Computed values

We ran ωB97M-V//ωB97X-D3(BJ) on the gas-phase dissociative electron attachment e⁻ + n-C4H10 → CH3CHCH2CH3⁻ + H (parent molecule: butane) (remark: not checked against measurements) and found that its thermodynamic threshold energy at 0 K is 4.32 eV.